Computed values

We ran HSE06 ΔSCF on r2SCAN+rVV10 geometries on a C atom (in C7H6O; bonded to H and 2 C; one of 5 alike) of reacted benzaldehyde (turned into C8H9O (with CH3 from the slab, on Si)) on α-cristobalite SiO2(101) with 2.4 OSiMe3 and 2.4 OH per nm² (coverage 0.61 per nm²) (remark: not checked against measurements; one of several forms of this termination; other products may be lower) and found that its core-level C 1s binding-energy shift (relative to C bonded to H and 2 C in gaseous benzaldehyde, 1.39 and 1.39 Å from its heavy neighbours) is -1.66 eV.

When a C atom (in C12H31N4W; bonded to N and 3 C; one of 2 alike) of reacted W(NtBu)2(NMe2)2 (turned into C12H31N4W (with H from the slab, on O)) on amorphous Al<sub>2</sub>O<sub>3</sub> with 7.2 OH groups/nm² (coverage 0.45 × 10¹⁴ cm⁻²) is calculated with HSE06 ΔSCF on r2SCAN+rVV10 geometries (remark: not checked against measurements; one small patch, and a learned potential made the glass; the surface is metastable, as it has a lower form; other products may be lower), the core-level C 1s binding-energy shift (relative to C bonded to N and 3 C in gaseous W(NtBu)2(NMe2)2) is 0.39 eV.

When a C atom (in C2H6HfN; bonded to 3 H and N; one of 2 alike) of the adsorbed product of the step O-H* + (O)2Hf(NMe2)2* → (O)3Hf(NMe2)* + HNMe2 (earlier: Hf(NMe2)4 binds at O-H and loses NMe2 as HNMe2, then the grafted group loses NMe2 as HNMe2 to another O-H) on hydroxylated monoclinic HfO2(-111), with 2.3 terminal OH and 2.3 bridging OH per nm² (coverage 0.76 per nm²) is calculated with PBEsol ΔSCF on r2SCAN+rVV10 geometries (remark: not checked against measurements; the product may have lower forms), the C 1s core-level shift with respect to C bound to 3 H and N in gas-phase Hf(NMe2)4 is -0.55 eV.

When a C atom (in C6H6N; bonded to H and 2 C, and to Mo of the surface; C-C 1.43 to 1.45 Å, C-surface Mo 2.39 Å) of the adsorbed product of the step aniline → NHPh* + H* (aniline dissociates at a bond to H) on Mo(110) (clean surface) (coverage 0.89 × 10¹⁴ cm⁻²) is calculated with PBEsol ΔSCF on r2SCAN+rVV10 geometries (remark: not checked against measurements; the product may have lower forms), the work-function-corrected C 1s binding-energy shift (φ of the adsorbate-free surface added) relative to C bonded to H and 2 C in the free aniline molecule, with bonds of 1.39 and 1.40 Å to heavy atoms is -0.59 eV.

We ran RPBE ΔSCF on r2SCAN+rVV10 geometries on a C atom (in C11H24HfN3, which has no bond to the surface; bonded to 3 H and N; 7.1 Å above the adsorbate-free surface's top heavy atom; one of 5 alike) of reacted HfCp(NMe2)3 (turned into C11H24HfN3 (with H from the slab, with no bond to the surface)) on Ru(0001), with a full layer of H in fcc hollows (coverage 0.99 per nm²) (remark: not checked against measurements; other products may be lower; the hole is probably overscreened in this small cell; a charge-transfer final state, so the main line may lie higher) and found that its C 1s core-level shift relative to C bonded to 3 H and N in gas-phase HfCp(NMe2)3, with the work function of the adsorbate-free surface added is 1.24 eV.